DFT results

r2SCAN predicts that an In atom (with a share of the trapped electrons; neighbours O at 2.13 and 2.42 Å; nearest metal Zn at 3.34 Å; 2.55 Å from the defect) at interstitial H (charge -1; as a hydroxyl; nearest metals Zn at 2.4 Å, In at 2.6 Å, In at 2.6 Å, In at 2.9 Å and Zn at 3.2 Å) in low-density non-crystalline InGaZnO4 (mass density 4.75 g/cm³) (remark: a learned potential made the glass; it may ionize in a larger cell; metals trap two of the electrons, and in HSE06 such forms are almost never as stable as charge +1) has an additional s electron count in the atom's sphere compared with its defect-free value of 0.37.
transition-state theory on rev-vdW-DF2//r²SCAN+rVV10 gives the reaction O-SiMe2(NMe2)* + MeOH → O-SiMe2(OMe)* + HNMe2 (co-reactant's ligand exchange; following O-H* + SiMe2(NMe2)2 → O-SiMe2(NMe2)* + HNMe2; the grafted Si is bonded to one O of the surface) on α-cristobalite SiO2(101) with 4.9 Q3 silanols (single Si-OH) per nm² (1.63 nm² cell) (remark: r2SCAN+rVV10 missed its lab check on barriers; a higher saddle may lie on the way) a log10 k (s⁻¹) for barrier crossing from the adsorbed state, 100 °C of -2.8, a log10 k (s⁻¹) for barrier crossing from the adsorbed state, 200 °C of 0.5, a log10 k (s⁻¹) for barrier crossing from the adsorbed state, 300 °C of 2.6 and a log10 k (s⁻¹) for barrier crossing from the adsorbed state, 400 °C of 4.1.
PBEsol on r²SCAN geometries predicts that Al on Ti's site (2.0 Å into the amorphous Al2O3 from the electrode's outer plane; nearest its centre are Al at 0.0 Å, O at 1.8 Å and O at 1.8 Å) in a stack of TiN(001)–amorphous Al2O3–TiN(001) junction with O added at an areal density of 5.2 nm⁻² (remark: atoms' shifts narrowly missed their lab check; one small model of the interface; the stack has a lower, rebuilt form; includes a wider rearrangement of the stack; atoms move off their sites) has a defect-induced ΔE_B(O 1s) (initial state, one atom 1.8 Å from the defect center, lower of 2 distinct values there) of -0.30 eV, a defect-induced chemical shift of the oxygen 1s binding energy (initial state, one atom, higher-valued of 2 environments at 1.8 Å from the defect centre) of 1.56 eV, a defect-induced initial-state O 1s core-level shift for one atom 1.9 Å from the defect center of 0.21 eV, a defect-induced ΔE_B(O 1s) (initial state, one atom 2.0 Å from the defect center, lower of 2 distinct values there) of 0.07 eV, a defect-induced chemical shift of the oxygen 1s binding energy (initial state, one atom, higher-valued of 2 environments at 2.0 Å from the defect centre) of 0.26 eV and a defect-induced initial-state N 1s core-level shift for one atom 2.0 Å from the defect center of -0.30 eV.
r²SCAN+rVV10 gives the reaction Ru(EtCp)(dmpd) → C14H19Ru* + H* (by C-H scission, on the surface's metal atoms; Ru(EtCp)(dmpd) = (2,4-dimethylpentadienyl)(ethylcyclopentadienyl)ruthenium) on clean (100)-oriented TiN surface (1.16 nm² cell) (remark: its electronic state is in doubt) a QTAIM charge of the reacting Ti atom at the transition state of 1.86 e, a QTAIM charge of the reacting C atom at the transition state of -0.36 e and a QTAIM charge of the reacting H atom at the transition state of -0.18 e.
HSE06 ΔSCF on r²SCAN geometries predicts that an O atom (neighbours Ga at 1.82 Å (which has 4 O), Ga at 1.86 Å (4 O), Ga at 2.26 Å (6 O); 3.68 Å from the defect) at an O vacancy holding one H (charge +1; as H on metal; the missing O was bonded to 1 In and 2 Zn; nearest metals Zn at 1.8 Å, In at 2.0 Å, Zn at 2.8 Å, Zn at 2.9 Å and Zn at 3.0 Å) in amorphous In-Ga-Zn oxide (In:Ga:Zn = 1:1:2) (remark: not checked against measurements; a learned potential made the glass; without the cell's charged background, about 0.2 eV higher per unit of positive charge) has an O 1s core-level binding energy shift relative to the O average in the defect-free film of 0.26 eV.
RPBE//rev-vdW-DF2 gives the reaction TiCl* → Ti* + Cl* on Si/Ti-terminated C54-TiSi2(131) (axes a < b < c) a barrier height from the adsorbed reactant to the transition state of 0.87 eV.
PBEsol ΔSCF on HSE06 geometries predicts that an Al atom (bonded to 2 O at 1.80 to 1.87 Å and 2 N at 1.88 to 1.90 Å; 1.9 Å from the defect's centre; 0.8 Å into the Al0.25Ga0.75N from the interface at the Ga face (0001) of Al0.25Ga0.75N) at an N vacancy (charge +1; 1.5 Å into the Al0.25Ga0.75N from the interface at the Ga face (0001) of Al0.25Ga0.75N) in a stack of Al2O3 on (0001)-oriented Al0.25Ga0.75N (remark: atoms' shifts narrowly missed their lab check; one small model of the interface; the glass has partly ordered; includes a wider rearrangement of the stack; atoms move off their sites; the frozen core made Al's shifts 12% off in test molecules) has an E_B(Al 2p) − ⟨E_B⟩(Al 2p inside defect-free Al0.25Ga0.75N) of 0.86 eV, a ΔE_init(Al 2p) relative to the mean binding energy inside defect-free Al0.25Ga0.75N of 0.61 eV and a screening contribution to the Al 2p core-level shift, referenced to the average inside the Al0.25Ga0.75N without the defect of 0.25 eV.
RPBE at r²SCAN's lattice gives an interstitial H atom in anatase titanium(IV) oxide (charge +1, Cs symmetry, local vibrational mode: the highest of 2, mainly a stretch of O-H) a harmonic vibrational frequency of 3508 cm⁻¹.
PBEsol + spin-orbit coupling + Landauer transport predicts that the Σ7 (21-30)[0001] symmetric tilt grain boundary in hcp Re (remark: the same calculation in r2SCAN missed its lab check) has an ASR (area-specific resistance) of 1.23 fΩ m², a mean electron reflectance of 54.1 % and an areal Landauer conductance of 0.4385 ×10¹⁵ S/m².
r2SCAN predicts that an Ir interstitial in IrSi (iridium monosilicide) [Pnma] (remark: not checked against measurements; the perfect crystal would probably distort at 0 K; a lower path may exist; the crystal distorts easily, so it may depend on the cell) has a ΔV_m along a of 2.0 Å^3, an attempt frequency for hops along the a axis (Vineyard theory) of 42 THz and a magnitude of the imaginary frequency at the saddle point for migration along a of 2.0 THz.
HSE06//r²SCAN+rVV10 predicts that the reconstructed hydroxylated (0001) surface of hexagonal La2O3 with 2.5 of its OH groups per nm² replaced by fluorine (1.20 nm² cell) has an E_VBM − E_vac for the upper half of the slab of -5.21 eV and a lowest empty level of the top half of the slab, measured from vacuum of -0.69 eV.
HSE06 predicts that hydrogen interstitial defect in amorphous In-Ga-Zn oxide of metal composition In:Ga:Zn = 2:2:1 (168-atom sample no. 1, Fermi level at the conduction band minimum, against ½H2) (remark: a learned potential made the glass; not checked against measurements) has a formation energy E^f[X^q] of the lowest-energy site, q = +1 of -0.95 eV and an E_form at the most stable site (q = -1, hydride only for q = -1) of 0.86 eV.
rev-vdW-DF2 with HSE06 band edges gives a Ni-on-Ga substitution in alpha-gallia [R-3c] (with the pure elements as reservoirs) (remark: not checked against measurements) a formation energy (E_F = E_g/2) of 3.16 eV and a q minimizing the formation energy E_f(q) at E_F = E_g/2 above the VBM of 1 e.
ωB97M-V//ωB97X-D3(BJ) predicts that the gas-phase dissociation ZnMe(hfac) → ZnMe + hfac (hfac: hexafluoroacetylacetonato) (remark: not checked against measurements) has a BDE(0 K) of 4.46 eV.
ωB97X-D3(BJ) gives gaseous PtF4 (name: platinum tetrafluoride) a min. Pt-F distance (centre to ligand) of 1.816 Å, a maximum Pt–F distance (central atom to ligand) of 1.869 Å, a smallest angle between two Pt–F bonds at the same Pt atom of 90 ° and a largest F–Pt–F bond angle of 180 °.
ωB97M-V/SMD//B3LYP-D4 with 12 explicit outer waters predicts that [Sn(C2H3O2)(OH)5]2- in aqueous media (octahedral, singlet, ligand bound by 1 carboxyl O; ligand, in any protonation state: acetate) has a total IAO charge on the outer water molecules of -0.74 e.
ωB97X-D3(BJ) predicts that the precursor complex in the gas-phase ligand metathesis of WCl5 with SiH3N(CH3)2 yielding W(N(CH3)2)Cl4 and SiH3Cl (doublet) has an interatomic distance R(W-Cl) for the bond cleaved during the reaction of 2.29 Å, a Mayer bond order for the tungsten–chlorine bond that undergoes cleavage in the reaction of 1.08, an interatomic distance R(Si-N) for the bond cleaved during the reaction of 1.81 Å, a Mayer bond order for the silicon–nitrogen bond that undergoes cleavage in the reaction of 0.86, a W–N separation for the bond created by the reaction of 2.33 Å and a W-N MBO (bond formed on reaction) of 0.41.
RPBE//rev-vdW-DF2 gives IrCl* → Ir* + Cl* on O-precovered Ir(111) (9.7 O/nm²) (1.03 nm² cell) (remark: this method puts whole depositions too far uphill; the layer rearranges into a higher form than its reference, and a lower one may exist; the search may have missed a lower arrangement of the layer) an energy of reaction with all species adsorbed separately of 0.87 eV.
HSE06 ΔSCF on r²SCAN+rVV10 geometries predicts that a surface Al atom (bonded to 5 O, and to Cl of the adsorbate; 2.0 Å below the adsorbate-free surface's top heavy atom) beside intact adsorbed ZrCl4 on a-Al2O3 (7.2 OH/nm²) (coverage 0.90 per nm²) (remark: its lab check passed, but had no case like this; one small patch, and a learned potential made the glass; the surface is metastable, as it has a lower form; its calibration, in a metal, may not carry over; a bond of the surface opens) has an Al 2p3/2 core-electron binding energy (CEBE) from the adsorbate-free substrate's vacuum level on a scale anchored to one measured line of 79.75 eV.
scalar-relativistic r²SCAN gives an isolated neutral Ne–Cu atom pair (lowest electronic state found, spin-unrestricted) an expectation value of S² at a separation of 1.6 Å of 0.75, an expectation value of S² at a separation of 1.8 Å of 0.75, an expectation value of S² at a separation of 2 Å of 0.75, an expectation value of S² at a separation of 2.2 Å of 0.75, an expectation value of S² at a separation of 2.4 Å of 0.75 and an expectation value of S² at a separation of 2.6 Å of 0.75.
LAK ΔSCF on r²SCAN geometries gives an O atom (neighbours Ga at 1.85 Å (which has 4 O), Ga at 1.87 Å (4 O), Ga at 1.91 Å (4 O); 2.35 Å from the defect) at an O vacancy (charge +2; the missing O was bonded to 4 Ga; nearest metals Ga at 2.1 Å, Ga at 2.1 Å, Ga at 2.1 Å, Ga at 2.2 Å and Ga at 3.3 Å) in a-In-Ga-O (cation ratio In:Ga = 1:2) (remark: not checked against measurements; a learned potential made the glass; without the cell's charged background, about 0.2 eV higher per unit of positive charge) an O 1s core-level binding energy shift relative to the O average in the defect-free film of 1.14 eV.
ωB97M-V//ωB97X-D3(BJ) gives the gas-phase dissociative electron attachment e⁻ + RuO2H2 → RuO2H + H⁻ (remark: not checked against measurements) a thermochemical threshold E_th(0 K) of 2.19 eV.
scalar-relativistic r²SCAN predicts that an isolated neutral La–W atom pair (lowest electronic state found, head-on collision, by centre-of-mass energy) (remark: not checked against measurements; r2SCAN's free La atom has a configuration that isn't the lowest in CCSD(T); lacks spin-orbit coupling, which matters here) has a r_min(E = 1 eV) of 1.866 Å, a r_min(E = 3 eV) of 1.808 Å, a r_min(E = 10 eV) of 1.671 Å, a r_min(E = 30 eV) of 1.487 Å, a r_min(E = 100 eV) of 1.242 Å and a r_min(E = 300 eV) of 1.004 Å.
BEEF-vdW on rescaled rev-vdW-DF2 geometries gives Ir in place of one Al atom 4.2 Å below the Al/Ni-terminated NiAl(110) surface (remark: the same calculation in rev-vdW-DF2 missed its lab check on pure metals) a ΔE_sub (Ir from Ir(s), Al to Al(s)) of 1.36 eV.